Computed values

When a polar o-phase (Pca21) Hf0.5Zr0.5O2 (111) layer between two grounded Ir (111) contacts (6 cation planes thick, ordered alloy, fcc Ir strained to fit the film, abrupt single-domain model, polarization counted from cubic fluorite, with 1/2 O added and 1/2 H added for each outermost cation at its top interface, polarized toward the top interface) is calculated with PBEsol with a finer k-mesh on r²SCAN+rVV10 geometries (remark: not checked against measurements; includes any change in the interface's reconstruction), the energy of OH addition to the stoichiometric interface with respect to O2 and H2 at 0 K, uncorrected is -2.65 eV per OH added.
We ran PBEsol on r²SCAN+rVV10 geometries on a ferroelectric Pca2_1 HfO2(111) film sandwiched between Ru(0001) electrodes under short-circuit conditions (6 cation planes thick, hcp Ru strained to fit the film, abrupt single-domain model, polarization counted from cubic fluorite, with 1/2 O added and 1/2 H added for each outermost cation at its top interface, polarized away from the top interface) (remark: not checked against measurements; includes any change in the interface's reconstruction) and found that its energy of OH addition to the stoichiometric interface with respect to O2 and H2 at 0 K, uncorrected is -2.74 eV per OH added.